Computed values

According to r²SCAN, triclinic Si4SeS5O2 [P1] has a static k value of 6.5.